DFT results

Task: estimate the r2SCAN+rVV10 result for the reaction O-[C10H23Si]* + HfCp(NMe2)3 → O-Hf(C5H5)(NMe2)2* + [C10H23Si]NMe2 (HfCp(NMe2)3 = (cyclopentadienyl)tris(dimethylamido)hafnium) at a full inhibitor layer of (dimethylamino)dimethyl(octyl)silane (bound by SiMe2(nOct)(NMe2) + H* → SiC10H23* + C2H7N; 2.8 per nm²), less one molecule per cell, on OH-terminated amorphous SiO2 (4.1 OH nm⁻²) (1.45 nm² of surface per supercell) (remark: one patch of a glass that a learned potential made; the reference layer relaxed to a lower form; the slab has a lower form).
Answer: QTAIM charge of the reacting O atom at the transition state -1.65 e, QTAIM charge of the reacting Si atom at the transition state 2.99 e, QTAIM charge of the reacting Hf atom at the transition state 2.40 e and QTAIM charge of the reacting N atom at the transition state -1.38 e